Simulation summary

[ΔSCF r²SCAN with Berry-phase dipoles] negatively charged NV defect in diamond subjected to a strain ε = (0%, 0%, +1.5%): permanent dipole moment change Δμ_z = 2.10 D
[ΔSCF r²SCAN with Berry-phase dipoles] 3C-SiC:OV⁰ (back atom: C) at ε = (+1.4, +1.4, −0.6)%: permanent dipole moment change Δμ_z = -0.295 D
[ΔSCF r²SCAN with Berry-phase dipoles] OV (q = 0) in 3C-SiC with strain components (+2%, +2%, −1.5%): permanent dipole moment change Δμ_z = -0.589 D